Computed values

At the r2SCAN+rVV10 level, ZrCoBi in F-43m shows a structural energy difference, PbFCl prototype minus this structure of 249 meV atom⁻¹.